| Crystal | Space group | Method | Result |
|---|---|---|---|
| YNb2Ru3 | P4/mmm, No. 123 | r2SCAN | density 9.26 g/cm³ |
| PtP2Br8 | C2/m | HSE06 | calculated band gap 2.3 eV |